Calculated properties

* Mo1 N3 Ta1 W1 (space group R3), biaxially strained by +1.5% in the (0001) plane: PET-MAD-S 1.6 (machine-learned potential) (remark: without LO-TO splitting) top zone-centre optical mode 497 cm^-1
* Ge1 O6 Sn1 Zn2 (space group R3), biaxially strained by +1.6% in the (10-10) plane: DFT (PBEsol) length of lattice vector c 13.80 Å, ρ 6.523 g/cc, mean distance to the closest neighbouring atom 1.951 Å, minimum distance from Sn to its nearest neighbors 2.042 Å, first-shell Sn bond distance (max.) 2.156 Å, strain along the (10-10) plane normal -1.245 %
* N8 Ti7 Zr1 (space group C2/m), biaxially strained by +1% in the (001) plane: PET-OMat-S (machine-learned potential) total energy per atom referenced to zero strain 2.805 meV atom⁻¹, average of the two in-plane principal stresses (tension taken as positive) 4.509 GPa
* La2 Lu1 O6 Y1 (space group P3m1): r2SCAN meta-GGA V/N 15 Å3/atom
* tetragonal BaO2 (space group I4/mmm), +1.8% shear strain between [001] and [100]: DFT (PBE) lowest zone-center optical phonon frequency (negative if imaginary) 130.4 cm^-1, average ε<sub>∞</sub> 3.529, directionally averaged long-wavelength refractive index 1.879 [measured: unstrained BaO2 (I4/mmm): refractive index = 1.85 (at 589 nm, greatest principal value)]
* Na2 S4 W1 Zr1 (space group P-6m2), biaxially strained by +0.5% in the (11-20) plane: PET-OMAD-S (machine-learned potential) total energy per atom referenced to zero strain 0.305 meV atom⁻¹, average of the two in-plane principal stresses (tension taken as positive) 0.561 GPa
* Nd4 O8 Pb1 Sr1 (space group Amm2): MACE-MPA-0 (machine-learned potential) V/N 17 Å3/atom
* Co2 Mn2 N1 (space group P4/mmm), biaxially strained by +2% in the (110) plane: AM05 net magnetization 1.4 μB/atom